MgCrO3 (space group R-3) / MACE-MPA-0 (machine-learned potential) / lowest q = 0 optical phonon frequency ν<sub>opt</sub> (minus sign if imaginary) 173.3 cm-1